Computed values

At the r2SCAN meta-GGA level, Fr4NaAg3S4 in C2/m shows an average electron effective mass of 0.52 mₑ.
At the r²SCAN+D3(BJ) level, a two-dimensional crystal of hexagonal zirconium diselenide in P63mc, hexagonal (number of layers: 4) shows an average electron effective mass of 0.40 mₑ.
According to DFT (PBEsol), Ca4GeTe5 in I4 (remark: doubtful) has an average electron effective mass of 0.39 mₑ.
According to r2SCAN meta-GGA, tetragonal Ag2CuLiCl4 in I-42m, tetragonal has an average electron effective mass of 0.37 mₑ.